Calculated properties

[hybrid DFT (HSE06)] rhombohedral Cd4MgS4Se (space group R3m, #160): theoretical lowest direct bandgap = 1.843 eV
[HISS] hexagonal KYO2 (space group P63/mmc, #194): theoretical lowest direct bandgap = 6.650 eV
[PBEsol0] hexagonal Rb2CdZnP2 (space group P-6m2, #187): theoretical lowest direct bandgap = 1.578 eV
[hybrid DFT (HSE06)] InAl3N4 (space group Amm2), -2.4% uniaxial strain along [100]: theoretical lowest direct bandgap = 3.086 eV
[DD-r²SCANH] trigonal SrH2S2 (space group P-3m1, #164): theoretical lowest direct bandgap = 6.081 eV
[HSE06+D3] monoclinic LiScBr4 (space group P2/m, #10): theoretical lowest direct bandgap = 3.741 eV
[hybrid DFT (HSE06)] ilmenite-type LiNbO3 (space group R-3, #148), -2% isotropic strain within the (11-20) plane: theoretical lowest direct bandgap = 5.502 eV, elastic strain energy = 4.633 meV/atom, average in-plane stress (σxx + σyy)/2 (tensile > 0) = -3.436 GPa; vs measured: unstrained LiNbO3 (R3c): smallest direct gap = 4.3 eV (single crystal, 298 K, direct transition)
[PBEsol0] rhombohedral Pb3SnO6 (space group R-3, #148): theoretical lowest direct bandgap = 3.384 eV
[PBEsol0] Mg2HgZn3Te6 (space group P3m1), on the lattice of Cd2HgZn3Te6: theoretical lowest direct bandgap = 1.932 eV
[hybrid DFT (HSE06)] trigonal CdZn3S3Te (space group P3m1, #156): theoretical lowest direct bandgap = 1.132 eV
[hybrid DFT (HSE06)] orthorhombic ordered Sn0.25Si0.75 (space group Imm2, #44), uniaxially strained by +1.6% along [001], zero transverse strain: theoretical lowest direct bandgap = 0.666 eV, elastic strain energy = 2.847 meV/atom, uniaxial stress (tension positive) = 2.427 GPa
[TASK] tetragonal BiSbOS2 (space group P4/nmm, #129), -1.5% isotropic strain within the (001) plane: theoretical lowest direct bandgap = 0.509 eV
[hybrid DFT (HSE06)] ScZn2BiO6 (space group R3): theoretical lowest direct bandgap = 2.927 eV
[CAM-B3LYP] o-HfO2 (space group Pca21, #29), uniaxially strained by +1% along [100], zero transverse strain: theoretical lowest direct bandgap = 9.490 eV; vs measured: unstrained HfO2 (phase not stated): smallest direct gap = 5.9 eV
[HSE06+D3(BJ)] 4H-SnS2 (space group P63mc), +2.25% shear strain between [1-100] and [0001]: theoretical lowest direct bandgap = 2.408 eV; vs measured: unstrained SnS2 (CdI2 type, P-3m1): smallest direct gap = 2.88 eV (single crystal, forbidden direct transitions, optical absorption)
[HSE06+D3] trigonal ZrAs2O6F2 (space group P-3m1, #164): theoretical lowest direct bandgap = 5.872 eV
[DFT (r2SCAN)] MgZnTe2 (space group R3m), +1.5% biaxial strain in the (0001) plane, other dimensions held: theoretical lowest direct bandgap = 1.719 eV
[RS-DDH] Mg3ZnO4 (space group Imm2): theoretical lowest direct bandgap = 5.699 eV
[HISS+SOC] rhombohedral Ga3Al4As7 (space group R3m, #160): theoretical lowest direct bandgap = 2.124 eV
[BEEF-vdW] Ge3STe2 (space group Cm): theoretical lowest direct bandgap = 1.014 eV
[CAM-B3LYP] Al2PSb (space group R3m), -4.5% biaxial strain in the (10-10) plane, other dimensions held: theoretical lowest direct bandgap = 3.652 eV
[hybrid DFT (HSE06)] hexagonal MoN2 (space group P63/mmc, #194), 2.5 GPa: theoretical lowest direct bandgap = 1.629 eV
[hybrid DFT (HSE06)] rhombohedral Mg2Cd5STe6 (space group R3m, #160): theoretical lowest direct bandgap = 1.283 eV
[hybrid DFT (HSE06)] trigonal ordered Cd0.5Zn0.5Te (space group P3m1, #156): theoretical lowest direct bandgap = 1.637 eV